Computed values

PBEsol+U run on Rb2VMnF6 in Fm-3m finished: volume per atom = 15 Å3/atom